DFT results

Compound & Symmetry & Functional & Remark & Energy of mixing from In2O3 and Al2O3 in the C2/m structure [meV/atom] \\
\hline
ordered Al$_{1.5}$In$_{0.5}$O$_{3}$ & Cm, monoclinic & PBEsol+D3 & doubtful: it includes the strain energy of another functional's geometry & 39.83 \\
AlInO$_{3}$ & C2/m, monoclinic & MACE-MPA-0 (machine-learned potential) & doubtful: the cell and its end members may not have kept one structure & -9.199 \\